DFT results

Task: estimate the ωB97M-V//PBE0-D3(BJ) result for the gas-phase reaction In(Me-amd)3 + H2O → In(OH)(Me-amd)2 + HMe-amd (Me-amd: N,N'-dimethylacetamidinato) (remark: not checked against measurements).
Answer: ΔG<sub>r</sub> at 298 K and 1 bar 18 kJ/mol, ΔG<sub>r</sub> at 500 K and 1 bar 5 kJ/mol and ΔG<sub>r</sub> at 700 K and 1 bar -9 kJ/mol

Q: What does r2SCAN+rVV10 give for the reaction AsH2C(CH3)3(g) + CH3* → AsHC(CH3)3* + CH4(g) (exchange with a surface group; the molecule's H atom bonds to the surface group's C atom, and the rest of the molecule stays on the surface) at a surface Ga atom on otherwise uncovered GaP(110) (adsorbate on an adjacent P: H, cell area: 1.25 nm²) (remark: not checked against measurements)?
A: The initial-state adsorption energy ΔE<sub>ads</sub> (negative if energetically favourable) is -1.06 eV, the reaction energy with reactants and products at infinite separation is -0.67 eV, the reaction energy ΔE<sub>r</sub> before product desorption, referenced to the separated reactants is -0.93 eV and the gaseous product desorption energy is 0.26 eV.

Task: estimate the HSE06 on r2SCAN geometries result for 3C-SiC (F-43m) with Mg on 6.25% of the C sites (3.0×10²¹ cm⁻³) (periodic array of neutral dopants, at the undoped r2SCAN lattice, site symmetry 3m, no spin-orbit coupling) (remark: not checked against measurements; another form is close in energy, and other methods may prefer it; one dopant per cell can't show mixed charge states).
Answer: free-carrier-to-dopant ratio n<sub>free</sub>/N<sub>dop</sub> (carriers in host bands) 0.00

Q: What does rev-vdW-DF2 give for Rh(CH2CHCHCH2)Cp adsorbed on Rh(211) precovered with 1.7 (Cp) per nm² (in-plane cell area 1.78 nm²) (remark: this method missed its lab check on clean surfaces; the search may have missed a lower arrangement of the layer)?
A: The formation energy (against Rh(CH2CHCHCH2)Cp(g)) is -2.74 eV and the E<sub>ads</sub> − E<sub>ads</sub>(clean surface), positive if weaker is 1.10 eV.

Task: estimate the HSE06 ΔSCF on r2SCAN+rVV10 geometries result for a Zr atom (in C9H17N2Zr; bonded to 2 N and 5 C, and to O of the surface) of the adsorbed product of the step O-H* + ZrCp(NMe2)3 → O-Zr(C5H5)(NMe2)2* + HNMe2 on hydroxylated bixbyite In2O3(111), with 3.4 bridging OH per nm² (coverage 0.56 per nm²) (remark: not checked against measurements; the product may have lower forms; less sure for a transition metal in a compound).
Answer: Zr 3d5/2 core-level binding-energy shift relative to Zr bonded to 3 N and 5 C in gaseous ZrCp(NMe2)3 0.00 eV

Q: What does PBEsol on HSE06 geometries give for the B-S pair (B<sub>C</sub>–S<sub>C</sub>) in diamond (C) (charge 0, spin 1/2, about Cs symmetry, nucleus: C with 3 C at 1.50 to 1.55 Å and 1 S at 1.70 Å, 1.7 Å from the atom with the most spin, mean of 2 alike)?
A: The ¹³C Fermi contact term a is 95.1 MHz, the axial component b of the carbon-13 hyperfine tensor (A∥ = a + 2b) is 8.71 MHz and the Voronoi spin population of the atom is 0.092 electrons.

Task: estimate the r2SCAN+rVV10 on rev-vdW-DF2 geometries result for an ordered monolayer of the thiol C12H23F3S (R-SH → RS* + ½ H2, R = 12,12,12-trifluorododecyl) on pristine Ag(111) (remark: not checked against measurements; without the metal adatoms that real thiolates bind; a small difference, which magnifies errors).
Answer: reaction energy ΔE<sub>r</sub> per molecule inserted into the monolayer (from 3.47 to 3.97 molecules/nm², negative if downhill) -1.9 eV and reaction energy ΔE<sub>r</sub> per molecule inserted into the monolayer (from 3.97 to 4.63 molecules/nm², negative if downhill) -1.9 eV

Task: estimate the DFT-r2SCAN result for a Zn atom (bonded to 4 O; 3.61 Å from the defect) at interstitial H (charge -1; as H on metal; nearest metals Ga at 1.6 Å, Zn at 1.7 Å, Zn at 2.8 Å, Ga at 3.1 Å and Zn at 3.4 Å) in amorphous Ga-Zn oxide (Ga:Zn = 1:2) (remark: not checked against measurements; a learned potential made the glass; usually not the lowest form at this charge; includes a lasting rearrangement of the glass; without the cell's charged background, about 0.2 eV higher per unit of positive charge; with the core hole its sign may differ).
Answer: initial-state contribution to the Zn 1s binding energy shift from the average over Zn atoms in the defect-free film -0.36 eV and initial-state Zn 1s core-level binding energy shift relative to the same atom in the defect-free structure -0.05 eV

Q: What does DFT-PBEsol give for the band of the C-H stretch of CH3 bonded to O (the 2nd highest in wavenumber of 3 such; one mode per cell) at the reacting site before the step OMe* + H* → MeOH (earlier: MeOH dissociates at a bond to H) on bare Ir(111) (1.0 nm² cell) (remark: such values missed their lab check in r2SCAN+rVV10)?
A: The harmonic frequency is 2547 1/cm.

Q: What does DFT-r2SCAN give for the Si-Zn pair (Si<sub>Ga</sub>–Zn<sub>Ga</sub>) in GaAs (gallium arsenide) (charge state 0) (remark: such values missed their lab check, which had only other elements; one k-point can split like atoms by about 0.3 eV)?
A: The Ga 2p binding-energy shift from the defect-free crystal in the initial-state approximation (average of 4 atoms 3.5 Å from the defect center) is 0.02 eV, the mean Ga 2p BE shift vs. defect-free bulk in the initial-state approximation (2 atoms 5.3 Å from the defect centre, lower-valued of 2 groups at this distance) is -0.13 eV, the initial-state ΔE<sub>B</sub>(Ga 2p) w.r.t. perfect crystal (avg. of 2 atoms at r = 5.3 Å from defect center, higher-valued of 2 site types at this r) is 0.14 eV and the ΔE<sub>B</sub>(Ga 2p) w.r.t. perfect bulk (initial-state approx., 1 atom, 6.0 Å from defect center) is -0.11 eV.

Task: estimate the r2SCAN on r2SCAN+rVV10 geometries result for a Si atom (in Cl3Si; bonded to 3 Cl, and to N of the surface) of the adsorbed product of the step N-H* + SiCl4 → N-SiCl3* + HCl on TiN(111), with a full layer of NH in the places of the next N (coverage 1.08 per nm²) (remark: an idealized termination; the product may have lower forms).
Answer: ground-state partial charge on Si from Bader analysis 2.90 e, net Bader charge of the core-ionized silicon atom, core-hole charge included 2.21 e and adsorbate Bader electron gain in the core-hole state (overstates charge transfer) 0.94

Task: estimate the transition-state theory on rev-vdW-DF2//r2SCAN+rVV10 result for the reaction O-H* + InMe3 → O-InMe2* + CH4 (first ligand exchange) on α-quartz SiO<sub>2</sub>(0001) hydroxylated with 9.7 geminal silanols per square nanometre (A = 1.44 nm² per surface cell) (remark: r2SCAN+rVV10 missed its lab check on barriers).
Answer: log rate (base 10, s⁻¹ per free site) with the gas at 1 Torr as the initial state, at 100 °C 1.7, log rate (base 10, s⁻¹ per free site) with the gas at 1 Torr as the initial state, at 200 °C 1.3, log rate (base 10, s⁻¹ per free site) with the gas at 1 Torr as the initial state, at 300 °C 1.1, log rate (base 10, s⁻¹ per free site) with the gas at 1 Torr as the initial state, at 400 °C 1.0, log10 of the rate coefficient in s⁻¹ for crossing the barrier out of the adsorbed state at 100 °C 7.1 and log10 of the rate coefficient in s⁻¹ for crossing the barrier out of the adsorbed state at 200 °C 8.2

Task: estimate the r2SCAN+rVV10 result for the band of the antisymmetric C-H stretch of CH3 bonded to Si (6 modes per cell) at the reacting site before the step O-SiMe3* + TiCl4 → O-TiCl3* + SiMe3Cl (earlier: SiMe3(NMe2) binds at O-H and loses NMe2 as HNMe2) on hydroxylated α-Al2O3(0001), with 15.3 bridging OH per nm² (1.4 nm² cell) (remark: such values missed their lab check in r2SCAN+rVV10).
Answer: ω<sub>harm</sub> (intensity-weighted mean) 3082 1/cm, anharmonic wavenumber estimated from a Morse potential 2953 1/cm and harmonic frequency ω of the deuterated analog (D for H) 2279 1/cm

Task: estimate the DFT-r2SCAN result for an Y atom occupying a W lattice site (Y<sub>W</sub>) in W<sub>2</sub>N (tungsten nitride) (I4<sub>1</sub>/amd, No. 141).
Answer: Y Bader charge 1.54 e, Y site moment, m(Y) 0 Bohr magnetons, defect relaxation volume 8.4 Å³ and shortest Y-N interatomic distance 2.25 angstrom

Q: What does HSE06 on r2SCAN geometries give for an O atom (bonded to 3 In and 1 Ga; 3.51 Å from the defect) at an O vacancy holding one H (charge +1; as H on metal; the missing O was bonded to 1 In, 1 Ga and 1 Zn; nearest metals Ga at 1.7 Å, In at 2.3 Å, Zn at 2.4 Å, In at 3.3 Å and Zn at 3.3 Å) in amorphous 2:1:2 indium-gallium-zinc oxide (remark: such values missed their lab check; a learned potential made the glass)?
A: The ¹⁷O quadrupole coupling C_Q (eQV_zz/h) is 2.73 MHz.

Q: What does HSE06 ΔSCF on r2SCAN geometries give for Be on Ga's site next to Hf on Ga's site in β-Ga2O3 (C2/m) (charge 0, on the Ga site with 6 O at 1.94 to 2.08 Å and the Ga site with 4 O at 1.84 to 1.87 Å, atom: O with 1 Be at 1.73 Å, 1 Ga at 1.97 Å and 1 Hf at 1.97 Å, 1.7 Å from the defect) (remark: such values missed their lab check)?
A: The O 1s core-level shift relative to the same site in the perfect crystal is -0.27 eV and the O 1s BE shift referenced to the mean over O sites in the pristine host is -0.50 eV.

Task: estimate the RPBE result for diffusion of the pair of substitutional Ti and a vacancy on Si sites along the (112)[1-10] symmetric tilt grain boundary in C11b WSi2 (remark: not checked against measurements).
Answer: migration barrier along [11-1] 4.06 eV

Q: What does harmonic transition-state theory on rev-vdW-DF2 give for the reaction Hf(NH)Br4* + H* → Hf(NH)Br3* + HBr* on Hf/N-terminated HfN(100) (remark: this method missed its lab check on barriers; a much lower path may exist; the path's real top is probably higher; only an estimate, as no saddle converged; a reactant or product has no intact minimum)?
A: The log10 of the forward rate coefficient in s⁻¹ per surface site at 200 °C, for unit coverages of the reactants is -11.0, the log10 of the forward rate coefficient in s⁻¹ per surface site at 300 °C, for unit coverages of the reactants is -6.8 and the log10 of the forward rate coefficient in s⁻¹ per surface site at 400 °C, for unit coverages of the reactants is -3.8.

Q: What does PBEsol ΔSCF on r2SCAN+rVV10 geometries give for a Cl atom (bonded to Si of the surface) of reacted SiH2Cl2 (split into ClH2Si (on Si) and Cl (on Si)) on bare Si(111), with adatoms and rest atoms (2×2) (coverage 0.65 per nm²) (remark: its lab check passed, but had no case like this; the real surface's full reconstruction is left out; other products may be lower)?
A: The Cl 2p3/2 binding energy (referenced to the vacuum level of the adsorbate-free surface, calibrated to one measured line) is 203.75 eV.

Task: estimate the DFT-HSE06 result for a Ni atom occupying a Hf lattice site (Ni<sub>Hf</sub>) in HfSiO<sub>4</sub> (I4<sub>1</sub>/amd, No. 141) (charge -1, spin 3/2, about Cs symmetry, nucleus: Ni with 6 O at 1.99 to 2.13 Å, part of the defect and with the most spin) (remark: not checked against measurements).
Answer: eQV_zz/h for ⁶¹Ni -64.5 MHz and η<sub>Q</sub> 0.39

Q: What does TASK give for N on O's site near the interface of amorphous Al2O3 on amorphous In3GaZn2O8 (2.4 Å into the amorphous In3GaZn2O8 from interface 1, at a site bonded to 2 Ga + 1 Zn) (remark: one site in one model; includes a wider rearrangement of the stack; not converged with the cell's size; its depth differs with its charge; the same calculation in HSE06 missed its lab check)?
A: The effective U for charge state +4 is -0.52 eV.

Task: estimate the r2SCAN+rVV10 result for one He atom in Y<sub>2</sub>Si<sub>2</sub>O<sub>7</sub> in non-crystalline form (remark: not checked against measurements; a learned potential made the glass).
Answer: E<sub>sol</sub> (most stable site, vs. free gas, < 0 if bound, median of 5 cells) 0.04 eV and median solution energy over 5 cells with zero-point correction (most favourable site in each, relative to the free gas, negative if bound) 0.08 eV

Q: What does harmonic transition-state theory on optB88-vdW//rev-vdW-DF2 give for the reaction Al(CH3)2Cl* → Al(CH3)Cl* + CH3* on Al-terminated RuAl(100) precovered with 2.5 Me-amd per nm² (1.61 nm² cell, Me-amd: N,N'-dimethylacetamidinate) (remark: the same calculation in rev-vdW-DF2 missed its lab check on clean surfaces' barriers; the layer rearranges into a higher form than its reference, and a lower one may exist; may be too fast, as any rise to the separated fragments isn't counted)?
A: The log10(k<sub>f</sub>/s⁻¹) at 200 °C is 4.3, the log10(k<sub>f</sub>/s⁻¹) at 300 °C is 5.9 and the log10(k<sub>f</sub>/s⁻¹) at 400 °C is 6.9.

Q: What does r2SCAN-D4//ωB97X-D3(BJ) give for the gas-phase dissociation BCpMe2 → BMe2 + Cp (remark: not checked against measurements)?
A: The BDE at 0 K is 3.37 eV.